DFT results

* monoclinic HfO2 [P21/c], C on O's site next to Ta on Hf's site: PBE0 (remark: C_O–Ta_Hf(+7) may not be converged; the host may rearrange around C_O–Ta_Hf(+5); C_O–Ta_Hf(+5) may not be converged) transition level (+7/+5) above E_v 1.87 eV
* Ag2HgSnTe2S2 [#5], Li_{Hg}: r²SCAN+rVV10 with HSE06 band edges acceptor ionization energy (0/-1) 0.12 eV, acceptor level (0/-1) below E_c 0.53 eV
* ZnWO3F2 [#63], Cl_{O}, site 8f at 0 0.16 0.11: HSE06 donor level (+1/0) above E_v 3.71 eV, donor ionization energy (+1/0) 1.33 eV
* Na2PbI4 [Cmmm], interstitial I: HSE06 donor level (+1/0) above E_v 1.33 eV, donor ionization energy (+1/0) 2.24 eV, acceptor ionization energy (0/-1) 2.22 eV, acceptor level (0/-1) below E_c 1.34 eV
* RbNa2TmF6 [#146], V_{F}, site 9b at 0.01 0.34 0.13: HSE06 (remark: 4f levels left out) donor level (+1/0) above E_v 7.17 eV, donor ionization energy (+1/0) 1.35 eV, acceptor ionization energy (0/-1) 8.08 eV, acceptor level (0/-1) below E_c 0.45 eV
* tetragonal BaTiO3 [P4mm], Nb on Ti's site: DD-RSH-CAM (remark: further charges may be stable; By its imaginary polar vibration the perfect crystal would distort at 0 K, and these numbers are for the undistorted form) donor level (+1/0) above E_v 3.87 eV, donor ionization energy (+1/0) 0.47 eV
* TmAgSe2 [P212121], interstitial H: DD-RSH-CAM (remark: 4f levels left out) transition level (+1/-1) above E_v 1.40 eV, transition level (+1/-1) below E_c 0.89 eV
* Sr2NbN3 [C2/c], interstitial H: HSE06 transition level (+1/-1) above E_v 2.32 eV, transition level (+1/-1) below E_c 1.04 eV
* In2AsP [I-42d], O on P's site: r²SCAN+rVV10 with HSE06 band edges donor level (+1/0) above E_v 0.86 eV, donor ionization energy (+1/0) 0.05 eV
* BiSiTe3 [#162], V_{Si}: HSE06 triple acceptor level (-2/-3) above E_v 1.08 eV, triple acceptor level (-2/-3) below E_c 0.10 eV
* BaSi(PO4)2 [#12], V_{O}, site 4i at 0.32 0 0.88: DD-RSH-CAM (remark: further charges may be stable) transition level (+2/0) above E_v 4.65 eV, transition level (+2/0) below E_c 5.25 eV, transition level (0/-2) above E_v 8.71 eV, transition level (0/-2) below E_c 1.19 eV
* HgInAsSe [#160], V_{Se}: HSE06 (remark: further charges may be stable) double donor level (+2/+1) above E_v 0.19 eV, double donor level (+2/+1) below E_c 0.01 eV, donor level (+1/0) above E_v 0.20 eV, donor ionization energy (+1/0) 0.00 eV
* skutterudite IrP3, N_{P}: r²SCAN with HSE06 band edges acceptor ionization energy (0/-1) 0.09 eV, acceptor level (0/-1) below E_c 0.64 eV, double acceptor level (-1/-2) above E_v 0.50 eV, double acceptor level (-1/-2) below E_c 0.22 eV
* Cd4Te3Se [P-43m], V on Cd's site: HSE06 donor level (+1/0) above E_v 0.62 eV, donor ionization energy (+1/0) 0.82 eV
* YGaS3 [#40], S_{i}: HSE06 (remark: further charges may be stable) transition level (0/-2) above E_v 2.15 eV, transition level (0/-2) below E_c 0.70 eV
* NdB3O6 [C2/c], F on O's site, site 8f at 0.2 0.41 0.5: HSE06 (remark: 4f levels left out) transition level (+1/-1) above E_v 5.04 eV, transition level (+1/-1) below E_c 2.35 eV
* hexagonal La2O3 [#164], Si_{La}-Ge_{La} associate: r²SCAN transition level (+2/0) above E_v 2.25 eV, transition level (0/-2) above E_v 3.83 eV
* double perovskite Sr2YTaO6, V_{Ta}: r²SCAN with HSE06 band edges transition level (-1/-4) above E_v 2.31 eV, transition level (-1/-4) below E_c 3.17 eV, transition level (-4/-5) above E_v 2.52 eV, transition level (-4/-5) below E_c 2.95 eV
* Cd2TeSe [P-4m2], interstitial H: DD-RSH-CAM transition level (+1/-1) above E_v 1.61 eV, transition level (+1/-1) below E_c 0.15 eV
* CaMgGe [Pnma], Mg vacancy: HSE06 acceptor ionization energy (0/-1) 0.00 eV, acceptor level (0/-1) below E_c 0.29 eV, double acceptor level (-1/-2) above E_v 0.02 eV, double acceptor level (-1/-2) below E_c 0.27 eV
* Bi4Ta2O11 [#2], V_{O}, site 2i at 0.48 0.45 0.69: r²SCAN with HSE06 band edges (remark: further charges may be stable) transition level (+2/0) above E_v 2.77 eV, transition level (+2/0) below E_c 1.29 eV
* Mg3CdTe4 [P-4m2], Cd on Te's site: DD-RSH-CAM double acceptor level (-1/-2) above E_v 3.28 eV, double acceptor level (-1/-2) below E_c 0.12 eV
* alpha-Al2O3 [#167], Zn_{Al}-Ge_{Al} associate: PBE0 double donor level (+2/+1) above E_v 0.46 eV, donor level (+1/0) above E_v 0.80 eV, transition level (0/-2) above E_v 6.51 eV
* α-SnO [P4/nmm], vacancy of O next to a vacancy of O: r²SCAN transition level (+2/0) above E_v 0.04 eV